DFT results

When monoclinic Fe4Pt2Pd2Ni(1 0 0) surface (C2/m) (21.5-Å-thick slab) is calculated with r2SCAN, the D(E) averaged from about 0.2 eV below to about 0.2 eV above EF is 0.640 states/eV per atom, the spin polarisation near the Fermi level is -55.35 % and the maximum spin magnetic moment on a single atom is 3.309 μB.

We ran PBEsol+D3(BJ) on hexagonal Ag3In(10-10) surface (P6_3/mmc) (10.2-Å-thick slab) (remark: doubtful) and found that its D(E) averaged from about 0.2 eV below to about 0.2 eV above EF is 0.320 states/eV per atom.

When the (010) surface of GdRu2B2 (Fddd) (8.9 Å film) is calculated with HSE06, the D(E) averaged from about 0.2 eV below to about 0.2 eV above EF is 0.268 states/eV per atom, the spin polarisation near the Fermi level is 8.90 % and the maximum spin magnetic moment on a single atom is 7.085 μB.

When tetragonal La2ZnIn (P4/mmm) is calculated with rev-vdW-DF2, the D(E) averaged from about 0.2 eV below to about 0.2 eV above EF is 0.925 states/eV per atom and the mean Fermi velocity ⟨vF⟩ is 2.838 10⁵ m/s.

We ran HSE06+D3(BJ) on a sheet of TaMoSe4 (Pmma) (1 layer) and found that its D(E) averaged from about 0.2 eV below to about 0.2 eV above EF is 0.382 states/eV per atom.

We ran HSE06 on orthorhombic TiPdP(0 0 1) surface (Pnma) (3.6-Å-thick slab) and found that its D(E) averaged from about 0.2 eV below to about 0.2 eV above EF is 0.469 states/eV per atom.

When orthorhombic CaIrIn2 (Cmcm) is calculated with r2SCAN, the D(E) averaged from about 0.2 eV below to about 0.2 eV above EF is 0.451 states/eV per atom.

When hexagonal TaW2MoP4(11-20) surface (P-6m2) (8.1-Å-thick slab) is calculated with HISS, the D(E) averaged from about 0.2 eV below to about 0.2 eV above EF is 0.313 states/eV per atom.

When orthorhombic MgNi5(0 1 0) surface (Cmmm) (10.7-Å-thick slab) is calculated with WC, the D(E) averaged from about 0.2 eV below to about 0.2 eV above EF is 1.394 states/eV per atom, the spin polarisation near the Fermi level is -72.33 % and the maximum spin magnetic moment on a single atom is 0.591 μB.

We ran HSE06 on a (10-10)-oriented film of IrPt2 (~12 Å thick ({211} of the parent cubic lattice), outermost Pt replaced by Ag) and found that its D(E) averaged from about 0.2 eV below to about 0.2 eV above EF is 0.778 states/eV per atom.

We ran PBEsol on the (11-20) surface of TiNb3C2P2 (P3m1) (4.9 Å film) and found that its D(E) averaged from about 0.2 eV below to about 0.2 eV above EF is 0.496 states/eV per atom.

When the (110) surface of TiNb2 (I4/mmm) (11.5 Å film) is calculated with HSEsol, the D(E) averaged from about 0.2 eV below to about 0.2 eV above EF is 1.145 states/eV per atom.

We ran SG4 on monoclinic Y8FeGa2(1 1 0) surface (C2/m) (14.3-Å-thick slab) and found that its D(E) averaged from about 0.2 eV below to about 0.2 eV above EF is 1.169 states/eV per atom.

When tetragonal YNi2Al2 (I4/mmm) is calculated with r2SCAN, the D(E) averaged from about 0.2 eV below to about 0.2 eV above EF is 0.804 states/eV per atom.

When a (10-11)-oriented film of Ti3In2 (~8 Å thick ({411} of the parent cubic lattice), outermost In replaced by Cd) is calculated with r2SCAN, the D(E) averaged from about 0.2 eV below to about 0.2 eV above EF is 0.872 states/eV per atom, the spin polarisation near the Fermi level is -13.71 % and the maximum spin magnetic moment on a single atom is 0.981 μB.

We ran PBEsol on tetragonal Zr3PdZn2(1 1 0) surface (P4/mmm) (9.4-Å-thick slab) and found that its D(E) averaged from about 0.2 eV below to about 0.2 eV above EF is 1.129 states/eV per atom.

We ran EV93 on tetragonal YScRhPt(1 1 0) surface (P4mm) (7.0-Å-thick slab) (remark: doubtful) and found that its D(E) averaged from about 0.2 eV below to about 0.2 eV above EF is 0.690 states/eV per atom.

When tetragonal LaNb2Al4(1 0 0) surface (I4/mmm) (3.5-Å-thick slab) is calculated with PBEsol, the D(E) averaged from about 0.2 eV below to about 0.2 eV above EF is 1.256 states/eV per atom.

We ran PBEsol+SOC on tetragonal TiCoAl (I4mm) and found that its D(E) averaged from about 0.2 eV below to about 0.2 eV above EF is 0.967 states/eV per atom.

We ran HISS on a sheet of SiTe (R-3m) (3 layers) and found that its D(E) averaged from about 0.2 eV below to about 0.2 eV above EF is 0.089 states/eV per atom.

When tetragonal RhCo2Ni (P4mm) is calculated with rMS-RPBEl, the D(E) averaged from about 0.2 eV below to about 0.2 eV above EF is 0.991 states/eV per atom, the mean Fermi velocity ⟨vF⟩ is 3.476 10⁵ m/s, the spin polarisation near the Fermi level is -52.49 % and the maximum spin magnetic moment on a single atom is 1.911 μB.

We ran HSE06 on orthorhombic Zr2Zn3(0 0 1) surface (Cmcm) (4.2-Å-thick slab) and found that its D(E) averaged from about 0.2 eV below to about 0.2 eV above EF is 0.747 states/eV per atom.

We ran r²SCAN+D3(BJ)-ATM on the (110) surface of NbRhAl2 (P4/mmm) (6.2 Å film) and found that its D(E) averaged from about 0.2 eV below to about 0.2 eV above EF is 0.750 states/eV per atom.

We ran PBEsol on Fe (P6/mmm) and found that its D(E) averaged from about 0.2 eV below to about 0.2 eV above EF is 1.755 states/eV per atom, its mean Fermi velocity ⟨vF⟩ is 2.345 10⁵ m/s and its maximum spin magnetic moment on a single atom is 0.001 μB. Experiment gives Fe (γ, Fm-3m) an ordered moment of 0.7 μB (for Fe, neutron diffraction).

When the (110) surface of Ba3Ca (P4/mmm) (13.5 Å film) is calculated with optB88-vdW, the D(E) averaged from about 0.2 eV below to about 0.2 eV above EF is 1.566 states/eV per atom.

We ran r2SCAN on the (110) surface of Ca3MgIn4 (P4/mmm) (10.5 Å film) (remark: doubtful: the cells may differ in a second way, such as a distortion that only some of them made, so their differences needn't come from the stated change) and found that its D(E) averaged from about 0.2 eV below to about 0.2 eV above EF is 0.455 states/eV per atom.

We ran r2SCAN on tetragonal Ti2Co2Pd(1 0 0) surface (P4/mbm) (13.5-Å-thick slab) and found that its D(E) averaged from about 0.2 eV below to about 0.2 eV above EF is 0.922 states/eV per atom.

We ran PBEsol on tetragonal BaRuPF(1 0 0) surface (P4/nmm) (10.2-Å-thick slab) and found that its D(E) averaged from about 0.2 eV below to about 0.2 eV above EF is 0.309 states/eV per atom.

When a (0001)-oriented film of Ni2AgIn2 (~10 Å thick, indexed on the ordered crystal's axes, outermost In replaced by Pd) is calculated with LDA, the D(E) averaged from about 0.2 eV below to about 0.2 eV above EF is 0.574 states/eV per atom.

We ran HSE06 on the (010) surface of BaCu2Al (Pmmn) (10.4 Å film) (remark: doubtful) and found that its D(E) averaged from about 0.2 eV below to about 0.2 eV above EF is 0.343 states/eV per atom.

We ran HISS on a (110) film of Zr3AlN (about 10 Å thick, with Zn for the outermost Al) and found that its D(E) averaged from about 0.2 eV below to about 0.2 eV above EF is 0.571 states/eV per atom.

We ran HSE06 on tetragonal Zr4CoNi(1 0 0) surface (I422) (6.3-Å-thick slab) and found that its D(E) averaged from about 0.2 eV below to about 0.2 eV above EF is 0.828 states/eV per atom.